{"formula": "Y-Ru-Cu compound YRuCu", "sg": "Imma", "xc": "r²SCAN", "formation energy [eV atom⁻¹]": -0.3}
{"formula": "Sr2CaTeO6", "sg": "P21/c", "xc": "r²SCANh", "formation energy [eV atom⁻¹]": -2.6}
{"formula": "Ta2As4O11", "sg": "P-1", "xc": "r²SCAN", "formation energy [eV atom⁻¹]": -2.0}
{"formula": "Rh-Zn compound Rh₃Zn₄", "sg": "R-3", "xc": "r²SCAN", "formation energy [eV atom⁻¹]": -0.4}
{"formula": "zirconium telluride ZrTe₄", "sg": "P4/mcc", "xc": "r²SCAN", "formation energy [eV atom⁻¹]": -0.7}
{"formula": "Cs2Li2GeO4", "sg": "P-1", "xc": "r²SCAN", "formation energy [eV atom⁻¹]": -2.0}
{"formula": "palladium lead antimonide Pd₃Pb₂Sb", "sg": "Cmc2₁", "xc": "r²SCAN+rVV10", "formation energy [eV atom⁻¹]": -0.4}
{"formula": "SrZnMn(PO₄)₂", "sg": "P-1", "xc": "r²SCAN+U", "formation energy [eV atom⁻¹]": -2.6}
{"formula": "ordered Mg₀.₅Cd₀.₅Te", "sg": "R3m", "xc": "r²SCAN", "formation energy [eV atom⁻¹]": -0.8}
{"formula": "Sc3S4", "sg": "R3m", "xc": "vdW-DF-cx", "formation energy [eV atom⁻¹]": -2.0}
{"formula": "Mg₂CdSeS₂", "sg": "Cmc2₁", "xc": "r²SCAN", "formation energy [eV atom⁻¹]": -1.3}
{"formula": "Sm-Ni-Ga compound SmNiGa", "sg": "P-62m", "xc": "r²SCAN", "formation energy [eV atom⁻¹]": -0.6}
{"formula": "sodium scandium tin oxide NaScSnO₄", "sg": "Pmc2₁", "xc": "HSE", "formation energy [eV atom⁻¹]": -2.4}
{"formula": "Ag2GaBSe4", "sg": "I-4", "xc": "r²SCAN+rVV10", "formation energy [eV atom⁻¹]": -0.3}
{"formula": "Ba₅As₂O₂", "sg": "P4/mmm", "xc": "r²SCAN", "formation energy [eV atom⁻¹]": -2.0}
{"formula": "palladium selenide Pd₅Se", "sg": "C2/m", "xc": "r²SCAN", "formation energy [eV atom⁻¹]": -0.1}